Relaxed structures from a DFT study of the gas-phase ligand exchange Zr(C2H5)F3 + Zn(C2H5)2 → Zr(C2H5)2F2 + Zn(C2H5)F

They can include metastable forms and fragments. Learned potentials proposed many of the starting structures.

A free molecule (4 C, 2 F, 10 H and 1 Zr atoms, singlet), relaxed in ωB97X-D3(BJ):
17
pbc="F F F"
Zr -0.23 -1.019 1.089
C -1.625 0.547 0.403
H -2.615 0.444 0.885
H -1.26 1.563 0.643
C -1.738 0.341 -1.119
H -2.456 1.033 -1.59
H -2.076 -0.68 -1.37
H -0.772 0.497 -1.63
C 1.594 -0.793 -0.129
H 1.454 -1.089 -1.184
H 2.41 -1.423 0.272
C 1.954 0.7 -0.01
H 2.009 1.029 1.045
H 2.934 0.939 -0.457
H 1.212 1.344 -0.511
F 0.291 -0.736 2.909
F -1.088 -2.696 0.756

The reactants' complex (6 C, 3 F, 15 H, 1 Zn and 1 Zr atoms, singlet), relaxed in ωB97X-D3(BJ):
26
pbc="F F F"
Zr -1.407 0.76 0.196
C -3.173 -0.532 0.305
H -3.698 -0.341 1.26
H -3.875 -0.236 -0.499
C -2.772 -2.009 0.175
H -2.089 -2.314 0.986
H -3.641 -2.686 0.213
H -2.252 -2.205 -0.779
F -0.762 0.219 -1.537
F -2.209 2.486 0.395
F -0.409 0.007 1.663
Zn 1.684 0.452 -0.142
C 2.415 -1.341 -0.331
H 3.142 -1.524 0.48
H 2.993 -1.402 -1.271
C 1.32 -2.421 -0.313
H 0.747 -2.404 0.628
H 0.598 -2.283 -1.135
H 1.738 -3.438 -0.418
C 1.007 2.308 0.039
H 0.487 2.499 0.997
H 0.312 2.606 -0.77
C 2.22 3.261 -0.023
H 2.94 3.056 0.786
H 1.919 4.317 0.071
H 2.766 3.163 -0.976
